Cs2ZnCl2Br2 (space group I4/mmm) | r2SCAN (remark: without LO-TO splitting) | top zone-centre optical mode: 181 cm-1
sodium copper sulfide NaCuS (space group #187) | PBEsol (remark: without LO-TO splitting) | top zone-centre optical mode: 283 cm-1